Computed values

Within HSE06, trigonal HfTiGe2C4 [P3m1, trigonal] is found to have an elastic stiffness c33 of 344.5 GPa, an elastic stiffness c44 of 27.67 GPa and a Voigt-Reuss-Hill Poisson ratio ν_VRH of 0.335. Within r2SCAN, hexagonal ordered LaTe0.5S0.5 [P6_3/mmc, hexagonal] is found to have an average volume per atom of 29.8 Å^3/atom. tetragonal ordered Ba0.5Sr0.5Au [P4/mmm, tetragonal] was studied in PBEsol (remark: doubtful), where its average Fermi velocity equals 4.657 10⁵ m/s. ScNi4Pb [Cmmm] (on the lattice of ScNi4Ga) was studied in HSE03, where its computed electronic band gap equals 0.00 eV. Within r2SCAN, Na3TaS4 [I-42m] is found to have a computed electronic band gap of 3.14 eV. Within PBEsol, Y2Ag2Se3S [Cm] is found to have an isotropic aggregate VP of 3.697 km s⁻¹, a vt (polycrystal) of 1.923 km s⁻¹ and a θD from the mean sound velocity of 222.0 K. tetragonal ordered Zn0.8Cd0.2S [I-4m2, tetragonal] was studied in PBEsol, where its average volume per atom equals 20.2 Å^3/atom. cubic TiTaMo2 [F-43m, cubic] was studied in r2SCAN, where its ΔEf equals -0.05 eV per atom.